According to r2SCAN-D4//ωB97X-D3(BJ), the gas-phase dissociation tBuI → tBu + I (parent molecule: tert-butyl iodide) (remark: not checked against measurements) has a bond cleavage energy at 0 K of 2.07 eV.
At the B2GP-PLYP-D3(BJ)//ωB97X-D3(BJ) level, the gas-phase dissociation InMe(OSiH3) → InMe + SiH3O (remark: not checked against measurements) shows a bond cleavage energy at 0 K of 2.82 eV.
According to r2SCAN-D4//ωB97X-D3(BJ), the gas-phase dissociation Hdmpd → CH3C(CH)CH3 + CH3CCH2 (parent molecule: 2,4-dimethyl-1,3-pentadiene) (remark: not checked against measurements) has a bond cleavage energy at 0 K of 4.34 eV.
At the ωB97M-V//ωB97X-D3(BJ) level, the reaction BHF(g) → BH(g) + F(g) (remark: not checked against measurements) shows a bond cleavage energy at 0 K of 6.28 eV.
According to r2SCAN-D4//ωB97X-D3(BJ), the reaction SiH(NSi2H6)(g) → Si(NSi2H6)(g) + H(g) (remark: not checked against measurements) has a bond cleavage energy at 0 K of 3.05 eV.
According to CCSD(T)//ωB97X-D3(BJ), the gas-phase dissociation Si(nPr)Cl3 → Si(nPr)Cl2 + Cl (remark: not checked against measurements) has a bond cleavage energy at 0 K of 4.80 eV.
According to B2GP-PLYP-D3(BJ)//ωB97X-D3(BJ), the gas-phase dissociation CF2=CFCH=CH2 → C2F3 + C2H3 (parent molecule: 1,1,2-trifluoro-1,3-butadiene) (remark: not checked against measurements) has a bond cleavage energy at 0 K of 5.35 eV.
At the PBE0-D3(BJ)//ωB97X-D3(BJ) level, the gas-phase dissociation GeMe3(OH) → GeMe3 + OH (remark: not checked against measurements) shows a bond cleavage energy at 0 K of 4.40 eV.